Within HSEsol, a (100) slab of KAlF$_{4}$ (≈7-Å-thick layer, indices in the ordered crystal's lattice basis) is found to have an electron affinity of 2.23 eV. Within WC, a 2D sheet of BN is found to have an electron affinity of 1.24 eV. Within SevenNet-0 (machine-learned potential), the (100) facet of V$_{2}$SeS (Pmmn) (slab thickness = 9.6 Å) is found to have a surface energy of 0.79 J m⁻². The (010) facet of Pt$_{2}$GeSi (Pmc2$_{1}$) (slab thickness = 6.0 Å) was studied in WC (remark: doubtful: it includes the strain energy of another functional's geometry), where its surface energy equals 1.88 J m⁻². The (110) facet of HfFeSe (F-43m) (slab thickness = 6.1 Å) was studied in DFT-PBE (remark: doubtful), where its DOS at E$_{F}$ equals 0.373 states/eV per atom. P on the O site (PO) (next to 2 Ru and 1 W) in WRuO$_{4}$ (P-42$_{1}$m) (on 1 of 16 sublattice sites) was studied in DFT-r2SCAN, where its mean density of states in a window of roughly ±0.4 eV centred on E$_{F}$ equals 0.209 states/eV per atom. Within DFT-PBE, Heusler Ni$_{2}$MnSn is found to have a mean density of states in a window of roughly ±0.2 eV centred on E$_{F}$ of 0.615 states/eV per atom, an average v$_{F}$ of 4.588 10⁵ m/s, a spin polarisation in the vicinity of the Fermi level of -25.45 % and a max. atomic spin moment m$_{s}$ of 3.648 μB. BiSbSTe$_{2}$ (R3m) was studied in PBE+D3(BJ), where its unit-cell parameter a equals 4.191 Å, its lattice parameter c equals 28.86 Å, its D$_{calc}$ equals 7.012 g/cm3, its avg. NN distance r$_{NN}$ equals 2.923 Å and its average interlayer spacing equals 9.620 Å. The (11-20) facet of B4 ZnO (slab thickness = 8.2 Å) was studied in HSE06@PBE, where its theoretical E$_{g}$ (direct) equals 2.961 eV. Measurements on bulk ZnO (P63mc) find a band gap of 3.34 eV. Neutral Ru on the Pt site (RuPt) in Ru$_{2}$Pt (Immm) (periodic cell with 27 atoms) was studied in DFT-PBE, where its mean density of states in a window of roughly ±0.4 eV centred on E$_{F}$ equals 0.907 states/eV per atom. The (10-10) surface of Rb2SnF6 (P-3m1) (16.1 Å film) was studied in DFT (LDA), where its valence band maximum below the vacuum level equals 7.50 eV. Within LAK, the (100) facet of MgHg$_{2}$Te$_{3}$ (I-4m2) (slab thickness = 9.2 Å) (remark: doubtful: it includes the strain energy of another functional's geometry) is found to have a surface energy of 0.22 J m⁻².